First-principles data

BiCu2O4 (I41/a), (110) surface, ending in half a plane of Bi over O, from the bulk band edges / r2SCAN / CBM depth below vacuum 4.98 eV
BiSb3Te6 (0001) (R3m, no. 160), top layer Te, then Sb, Te, Sb, Te, Te and Sb, from the bulk band edges / r2SCAN+rVV10 / CBM depth below vacuum 4.35 eV
CdAl4As4Se (01-120) (R3m, no. 160), top layer Se, then CdAl4As4, from the bulk band edges / HSE06 / CBM depth below vacuum 3.69 eV
orthorhombic bismuth chromite (100), top layer 2 O, then Bi, from the bulk band edges / r2SCAN+U / CBM depth below vacuum 2.82 eV